Calculated properties

[r²SCAN] Pb3 Se1 Zr5 (P63/mcm), (11-22) surface plane, Pb-terminated, with 2 Zr beneath: out-of-plane displacement of outer lead atoms (positive away from the slab centre) = 0.01 Å